Calculated properties

| crystal | symmetry | functional | computed minimum direct energy gap [eV] |
|---|---|---|---|
| CaIrF6 | C2/m | hybrid DFT (HSE06) | 2.19 |